First-principles data

BaPO3F(100) (P2_1/c, #14), top layer Ba, then O, from the bulk band edges | hybrid DFT (HSE06) | electron affinity χ: -0.6 eV